1. CaCl2 (Fm-3m, No. 225): DFT (r2SCAN) hole effective mass in the heaviest direction 1.00 m_e, energy separation to the next band at the valence band maximum 0.48 eV, minimum VB1–VB2 splitting over states near the VBM 0.32 eV, depth of the highest opposite-spin valence state below the valence band maximum 0.00 eV